With r²SCAN+rVV10, we obtain for a slab model of the tetragonal Hf0.5Zr0.5O2 (112) surface (P42/nmc, free-standing, 8 cation layers) (Miller indices referred to a 3.6 × 3.6 × 5.2 Å cell, alternating Hf and Zr planes, 3 HCl adsorbed per 37 Å² cell on each surface) (remark: not checked against measurements; it may have no barrier to the lower form; sensitive to the arrangement of H; only metastable) an effective coordination number in cation layer 1 (counted from the face with the higher vacuum level) of 7.1, an effective coordination number in cation layer 2 (counted from the face with the higher vacuum level) of 6.0, an effective coordination number in cation layer 3 (counted from the face with the higher vacuum level) of 7.5, an effective coordination number in cation layer 4 (counted from the face with the higher vacuum level) of 6.2, an effective coordination number in cation layer 5 (counted from the face with the higher vacuum level) of 6.9 and an effective coordination number in cation layer 6 (counted from the face with the higher vacuum level) of 6.1.